{"formula": "NH2/H-terminated GaN(10-10) (one NH2 on each top-layer Ga, one H on each top-layer N)", "case": "O atom (in CO; bonded to C; accepting an H bond from N) of reacted CO (turned into CH2NO (with NH2 from the slab, on Ga)), adsorption density 1.01 nm⁻²", "xc": "HSE06 ΔSCF on r²SCAN+rVV10 geometries", "remark": "its lab check passed, but had no case like this; other products may be lower", "O 1s binding energy (referenced to the vacuum level of the adsorbate-free surface, calibrated to one measured line) [eV]": 535.36}
{"formula": "alpha-quartz SiO2(0001) carrying 9.7 geminal silanols per square nanometre", "case": "band of the Si-O stretch of OH bonded to Si (3 modes per cell) at the reacting site before the step O-H* + SiMe3(NMe2) → O-SiMe3* + HNMe2, cell area 1.4 nm²", "xc": "DFT-PBEsol", "remark": "such values missed their lab check in r2SCAN+rVV10; less sure, as it couples to atoms that were held", "harmonic vibrational frequency (intensity-weighted average) [cm⁻¹]": 906}
{"formula": "protonolysis reaction CrO2Cl2(g) + CH3OH(g) → CrO2(CH3O)Cl(g) + HCl(g)", "xc": "transition-state theory with Eckart tunneling on PW6B95-D3(BJ)//ωB97X-D3(BJ)", "remark": "the same calculation in ωB97M-V missed its lab check on rates", "log10 of the high-pressure-limit rate constant (cm³ molecule⁻¹ s⁻¹) at 100 °C": -23.0, "log10 of the high-pressure-limit rate constant (cm³ molecule⁻¹ s⁻¹) at 200 °C": -21.2, "log10 of the high-pressure-limit rate constant (cm³ molecule⁻¹ s⁻¹) at 300 °C": -19.9, "log10 of the high-pressure-limit rate constant (cm³ molecule⁻¹ s⁻¹) at 400 °C": -19.0}
{"formula": "bare (001) surface of C54-TiSi2", "case": "N atom (bonded to H, C and Si) of intact adsorbed SiH2(NHtBu)2, adsorption density 0.64 nm⁻²", "xc": "PBEsol ΔSCF on r²SCAN+rVV10 geometries", "remark": "its lab check passed, but had no case like this; the thin slab distorts; the surface is metastable, as it has a lower form; at best metastable, as a reacted form is lower", "N 1s core-level binding energy relative to E_F (calibrated against one experimental peak) [eV]": 398.65}